Computed values

## rhombohedral CuNiSeTe (R3m, rhombohedral), (11-20) face, 7.3 Å slab
PBEsol results
mean density of states in a window of roughly ±0.2 eV centred on EF: 0.529 states/eV per atom